First-principles data

When tetragonal Cu₂FeGeTe₄ (I4̄2m) is calculated with r2SCAN+rVV10, the bulk-to-shear modulus ratio is 2.39, the speed of longitudinal sound waves is 3.85 km/s, the speed of sound (transverse waves) is 2.00 km/s, the average acoustic velocity is 2.23 km/s, the Debye temp. is 223 K and the theoretical minimum κL is 0.49 W/m-K. We ran r2SCAN on tetragonal Sr₂RuCu₃Ge₄ (P4̄m2) (remark: metallic, and in good metals electrons carry most of the heat) and found that its bulk-to-shear modulus ratio is 2.00, its speed of longitudinal sound waves is 4.58 km/s, its speed of sound (transverse waves) is 2.51 km/s, its average acoustic velocity is 2.80 km/s, its Debye temp. is 315 K and its theoretical minimum κL is 0.76 W/m-K.